With HSE06 on r2SCAN geometries, we obtain for a Zn atom (neighbours O at 1.81, 1.82 and 2.05 Å; nearest metal Ga at 2.94 Å; 2.38 Å from the defect) at an O vacancy (charge +1; the missing O was bonded to 2 Ga and 1 Zn; nearest metals Ga at 1.8 Å, Ga at 1.8 Å, Zn at 2.4 Å, Ga at 3.9 Å and In at 3.9 Å) in InGaZnO4 in the amorphous phase (remark: not checked against measurements; a learned potential made the glass; the isotropic part lacks core polarization; this form is never the stable one in HSE06) an isotropic ⁶⁷Zn hyperfine coupling of -5.7 MHz, a principal ⁶⁷Zn hyperfine value (smallest in size) of -2.8 MHz, a principal ⁶⁷Zn hyperfine value (middle in size) of -6.3 MHz and a principal ⁶⁷Zn hyperfine value (largest in size) of -8.1 MHz. Calculations on the reaction Ru(tmm)(CO)3 → Ru(tmm)(CO)2* + CO (Ru(tmm)(CO)3 = tricarbonyl(trimethylenemethane)ruthenium) at a full inhibitor layer of tris(dimethylamino)(methyl)silane (bound by SiMe(NMe2)3 + H* → SiC5H15N2* + C2H7N; 0.7 per nm²) on SiOCH, modeled as methylated amorphous SiO2 with 2.8 Si-CH3 and 1.4 OH per nm² (supercell area 1.45 nm², p_gas = 10 Pa) with transition-state theory on r2SCAN+rVV10 (remark: not checked against measurements; one patch of a glass that a learned potential made; the slab may have a lower form; with estimated vibrations) yield a log10 of the net rate per site in s⁻¹, ignoring competing reactions (150 °C) of -18.2, a log10 of the net rate per site in s⁻¹, ignoring competing reactions (250 °C) of -14.8 and a log10 of the net rate per site in s⁻¹, ignoring competing reactions (350 °C) of -12.5. With harmonic transition-state theory on RPBE//rev-vdW-DF2, we obtain for the reaction RuCp2* → Ru(Cp)* + (Cp)* on Ru(0001) precovered with 1.9 (Cp) per nm² (1.59 nm² of surface per periodic cell) (remark: DFT didn't follow the whole path; may be too fast, as any rise to the separated fragments isn't counted) a log10 of the reaction probability per collision from the gas (300 °C, if the layer doesn't block it) of -26.9. With r2SCAN+rVV10, we obtain for a free-standing (001) slab of tetragonal (P42/nmc) HfO2 with 4 cation layers (indexing cell: 3.6 × 3.6 × 5.2 Å, adsorbates: none) (remark: not checked against measurements; it may have no barrier to the lower form; only metastable) a mean cation Bader charge in cation layer 1 (counted from the surface, mean of both faces) of 2.59 e and a mean cation Bader charge in cation layer 2 (counted from the surface, mean of both faces) of 2.65 e. With r2SCAN+rVV10, we obtain for Si(OEt)4 adsorbed on Si(111), with one CH3 on each top Si atom (intact molecule, surface coverage 0.87 nm^-2) a deformation energy of the surface of 0.01 eV, a deformation energy of the adsorbate of 0.02 eV, an interaction energy of the deformed adsorbate and surface of -0.60 eV and a nonlocal dispersion term of the adsorption energy of -0.44 eV.